An O atom (neighbours Ga at 1.82 Å (which has 5 O), Zn at 1.93 Å (4 O), In at 2.11 Å (5 O); 2.78 Å from the defect) at an O vacancy (charge +2; the missing O was bonded to 2 In and 1 Zn; nearest metals In at 2.6 Å, In at 2.6 Å, Zn at 2.9 Å, Ga at 3.1 Å and In at 3.5 Å) in amorphous oxide with a metal composition of In:Ga:Zn = 3:1:1 was studied in DFT-r2SCAN (remark: such values missed their lab check; a learned potential made the glass; includes a lasting rearrangement of the glass), where its ¹⁷O C_Q equals 4.98 MHz and its EFG tensor asymmetry equals 0.66.
An O atom (bonded to 2 In and 1 Ga at 1.79 to 2.19 Å) in amorphous oxide with a metal composition of In:Ga:Zn = 4:2:3 (defect-free, melt-quenched sample 6) was studied in LAK on r²SCAN geometries (remark: such values missed their lab check; a learned potential made the glass), where its ¹⁷O C_Q equals -4.09 MHz.